DFT results

According to GGA-PBEsol, the (010) surface of CoNiB2 in Amm2 (4.3 Å film) has a ⟨dNN⟩ of 1.921 Å, a height difference between the highest and lowest nuclei in the film of 2.796 Å and a shortest interatomic contact of 1.776 Å. At the GGA-PBE level, the (001) surface of CeFeNiSi (cerium iron nickel silicide) in Cmcm, no. 63 (4.0 Å thin film) shows a ⟨dNN⟩ of 2.250 Å, a height difference between the highest and lowest nuclei in the film of 2.822 Å and a shortest interatomic contact of 2.211 Å. According to GGA-PBE, the (11-20) surface of ScCuS2 (scandium copper sulfide) in P3m1, no. 156 (7.5 Å thin film) has a ⟨dNN⟩ of 2.315 Å, a height difference between the highest and lowest nuclei in the film of 6.035 Å and a shortest interatomic contact of 2.238 Å. According to GGA-PBE, the (110) surface of TiSnS4 (titanium tin sulfide) in Imma, no. 74 (7.6 Å thin film) has a ⟨dNN⟩ of 2.402 Å, a height difference between the highest and lowest nuclei in the film of 5.780 Å and a shortest interatomic contact of 2.315 Å.